DFT results

dissociative ionization of gaseous SiH₂ClI into SiH₂Cl + I⁺ + 2 e⁻ by electron impact by B2GP-PLYP-D3(BJ)//ωB97X-D3(BJ) (remark: not checked against measurements) => thermochemical threshold at 0 K 13.40 eV
O atom transfer from adsorbed WO₂ to the Si-terminated (112) surface of tetragonal WSi₂, leaving WO* by harmonic transition-state theory on r2SCAN+rVV10//rev-vdW-DF2 (remark: the same calculation in rev-vdW-DF2 missed its lab check on barriers; the surface itself rearranges) => log10 of the rate constant of the forward reaction in s⁻¹ at 200 °C -3.3, log10 of the rate constant of the forward reaction in s⁻¹ at 300 °C -0.4, log10 of the rate constant of the forward reaction in s⁻¹ at 400 °C 1.7, lg(k_rev/s⁻¹) at 300 °C, site-normalised, unit coverages 1.3
gaseous Lu(OH)2, name: dihydroxolutetium by ωB97M-V without VV10//ωB97X-D3(BJ) (remark: not checked against measurements) => mean static electronic polarisability 13.8 Å^3
surface dissociation step AlClF* + * → AlF* + Cl* on Al/Ni-terminated NiAl(110) by RPBE//rev-vdW-DF2 (remark: the saddle has no imaginary mode on a rigid slab) => forward activation barrier from the adsorbed reactant 0.72 eV
aqueous cleavage of the B-O bond of [B(OH)F2-OSiH3]⁻ (a cluster model of borosilicate glass) by HF with H3O⁺, 3 further explicit waters, etchant at 1 mol/L, its parts already together, dissociative path by r2SCAN-D4/SMD//B3LYP-D4 (remark: this method missed its lab check) => activation free energy at 25 °C (largest rise from the reactants or any earlier minimum) 47.6 kJ mol⁻¹, log10(k_Eyring/s⁻¹) per bond at 25 °C with 1 mol/L pre-associated etchant 4.5
pseudomorphic Pd on Ir(100) by RPBE (remark: the same calculation in r2SCAN+rVV10 missed its lab check on wetting; this method wrongly makes the bulk metal magnetic) => ΔE per atom for adding monolayer 1 from unstrained bulk metal (< 0 for wetting) -0.53 eV, layer 2 addition energy per atom, relative to the equilibrium bulk metal -0.02 eV, layer 3 addition energy per atom, relative to the equilibrium bulk metal 0.05 eV, formation energy of the first monolayer per unit area, from the bulk metal and the bare substrate -1.12 J/m2
a-InGaZnO₄ at a low density of 5.24 g/cm³, O atom (bonded to 2 In and 2 Zn; 3.35 Å from the defect) at an O vacancy holding one H (charge -1; as H on metal; the missing O was bonded to 1 In, 1 Ga and 1 Zn; nearest metals Ga at 1.7 Å, Zn at 1.9 Å, Zn at 2.9 Å, In at 3.2 Å and In at 3.6 Å) by HSE06 on r2SCAN geometries (remark: such values missed their lab check; a learned potential made the glass; it may ionize in a larger cell; metals trap two of the electrons, and in HSE06 such forms are almost never as stable as charge +1) => ¹⁷O quadrupolar coupling constant C_Q -3.33 MHz
the gas-phase dissociation SiMe2(OiPr)⁺ → SiMe2⁺ + OiPr by ωB97M-V//ωB97X-D3(BJ) (remark: not checked against measurements) => E_diss at 0 K 5.74 eV
Mo(HBr)(NH)Br bound to the (001) face of β-Mo₂N terminated by both molybdenum and nitrogen by r2SCAN+rVV10//rev-vdW-DF2 (remark: the same calculation in rev-vdW-DF2 missed its lab check; the program warned about an electronic state) => E_f (vs. Mo(s), HBr(g), NH₃(g), H₂(g)) -2.38 eV
HfSiO4 in I41/amd, N on O's site next to P on Si's site, charge -2, Cs symmetry, local vibrational mode: the highest of 3, mainly a stretch of P-N by r2SCAN meta-GGA (remark: its lab check passed, but had no case like this; may lie within the host's longitudinal optical band) => Δω_harm (¹⁴N → ¹⁵N at the defect N) -21.7 cm⁻¹
amorphous SiO2 with 4.1 OH per nm², etch step (*O)2Si(OH)2 + H3PO4(g) → (*O)Si(OH)2(OPO(OH)2) + *OH (H3PO4 breaking the Si-O back bond; once the site has reacted with 1 H2O), at the Si that starts bonded to O at 1.61, O at 1.63, O at 1.63 and O at 1.63 Å, whose 1.63 Å bond breaks, 1.45 nm² cell by r2SCAN+rVV10 (remark: not checked against measurements; one patch of a glass that a learned potential made; one site of one small amorphous model; the surface is metastable, as it has a lower form) => pre-reaction adsorption energy (negative = favorable) -1.51 eV, energy change on forming the product from the separated reactants -1.01 eV, energy change on forming the product from the separated reactants at the most favourable site identified -1.17 eV
ScSi in Cmcm, native Si interstitial (Siᵢ) by PBEsol + transition-state theory with r2SCAN vibrations (remark: the same calculation in r2SCAN missed its lab check on diffusion in compounds; a lower path may exist) => log10(D_defect,b / cm² s⁻¹) at 300 °C -18.5
W(110) bearing 8.0 terrace F per nm², etch step *WF4 + *F → WF5(g) (the W is an adatom, and takes F from the terrace), 1.13 nm² cell by RPBE//r2SCAN+rVV10 (remark: not checked against measurements; a higher saddle may lie on the way; the open-shell product is less sure) => Ea,overall (largest rise from any state to a later one, incl. desorption) 2.07 eV
amorphous Al2SiO5, reaction Si-O + H2O → Si-OH + H-O of one molecule with one Si-O bond, at one 1.61 Å bond picked for a low transition state, with the attacked Si bonded to 4 O, and the leaving O to 1 Si and 1 Al at an angle of 122° to the bond by PBE0-D3(BJ) on r2SCAN+rVV10 geometries (remark: the same calculation in r2SCAN+rVV10 missed its lab check on reaction energies; a learned potential made the glass; other bonds change too; the search is unsure in glasses with a metal; the attacked bond doesn't fully break) => reaction energy relative to the gas-phase molecule and the pristine glass (negative = exothermic) -0.40 eV
amorphous In-Ga-Zn oxide (In:Ga:Zn = 3:1:1), In atom (bonded to 5 O; 3.24 Å from the defect) at interstitial H (charge -1; as H on metal; nearest metals In at 1.9 Å, In at 2.1 Å, In at 2.9 Å, In at 3.2 Å and In at 3.7 Å) by r2SCAN meta-GGA (remark: not checked against measurements; a learned potential made the glass; usually not the lowest form at this charge; includes a lasting rearrangement of the glass; without the cell's charged background, about 0.2 eV higher per unit of positive charge; with the core hole its sign may differ) => initial-state In 1s core-level binding energy shift relative to the In average in the defect-free film 0.10 eV, defect-induced initial-state shift in the In 1s binding energy of the same atom -0.07 eV
O interstitial near the interfaces of a ZrO₂/SiO₂/Si(001) gate stack, 3.2 Å into the amorphous ZrO2 from interface 3, the second interface of SiO2 with ZrO2, bonded to 3 Zr at charge -2 by TASK (remark: one site in one model; shallow levels aren't counted) => charge state stable for all Fermi levels in the Si band gap -2 e
GaN, vacancy on the N sublattice (V_{N}), net spin 0 μB at charge +1 and 1 μB at charge 0 by r2SCAN + one-dimensional multiphonon theory with HSE06 coupling (remark: one charge would lose its carrier to a band; other routes probably dominate; such values missed their lab check badly, and real capture can be far faster) => electron capture cross-section σn at room temperature via direct multiphonon emission, defect charge q = +1 before capture 7.8e-19 cm²
W at the Σ7 (321)[-111] symmetric tilt grain boundary in bcc Mo, one solute atom per 0.93 nm² by r2SCAN meta-GGA (remark: not checked against measurements) => solute energy at the most stable free-surface site on either side of the fracture, relative to substitutional solution in bulk Mo (negative = segregates) 0.01 eV
initial complex formed between MoO₂F₂ and SiCl₂ in the gas phase en route to the insertion product MoO₂(SiCl₂F)F, singlet by ωB97M-V//ωB97X-D3(BJ) (remark: not checked against measurements) => enthalpy change from the free reactants at 298 K -45.1 kJ mol⁻¹
reaction Ni(CH2CHCH)(Cp)* → Ni(Cp)* + CH2CHCH* on Ni-terminated δ-Ni2Si(100) (axes b < a < c) by r2SCAN+rVV10//rev-vdW-DF2 (remark: this method puts whole depositions too far uphill) => reaction energy relative to isolated adsorbed species, without coadsorbate interactions 0.09 eV
Si₃Ge:Ga (P-4m2, [Ga] = 2.5×10²⁰ cm⁻³, 2.08% of Ge sites), ordered alloy, periodic array of neutral dopants, at the undoped r2SCAN lattice, no spin-orbit coupling by LAK on r2SCAN geometries (remark: not checked against measurements) => ratio of free-hole concentration to dopant concentration 1
wurtzite AlN with Sr on 4.17% of the cation sites and Sn on 4.17% of the cation sites, stress-free, one quasi-random Al44Sr2Sn2N48 cell by r2SCAN+rVV10 (remark: this method missed its lab check) => square of the thickness-mode electromechanical coupling factor kt 7.0 %
gaseous SiClBr2I, name: dibromochloroiodosilane by binary-encounter-Bethe (BEB) theory on Hartree-Fock orbitals with an ωB97M-V threshold (remark: not checked against measurements) => total electron-impact ionization cross section at 10 eV 0.0102 Å², total electron-impact ionization cross section at 12 eV 0.853 Å², total electron-impact ionization cross section at 15 eV 3.51 Å², total electron-impact ionization cross section at 20 eV 8.27 Å², total electron-impact ionization cross section at 30 eV 13.9 Å², total electron-impact ionization cross section at 50 eV 17.8 Å²
the reaction SiBrI3* → SiBrI2* + I* on Si-terminated Mo3Si(110) by harmonic transition-state theory on r2SCAN+rVV10//rev-vdW-DF2 (remark: the same calculation in rev-vdW-DF2 missed its lab check on barriers; the barrier may be too low, as DFT didn't follow the whole path; it probably has a faster way to split) => log10 of the rate constant of the forward reaction in s⁻¹ at 200 °C 10.6, log10 of the rate constant of the forward reaction in s⁻¹ at 300 °C 10.9, log10 of the rate constant of the forward reaction in s⁻¹ at 400 °C 11.2, lg(k_rev/s⁻¹) at 300 °C, site-normalised, unit coverages 5.6, log10 of the probability of reaction per surface impingement from the gas at 300 °C 0.0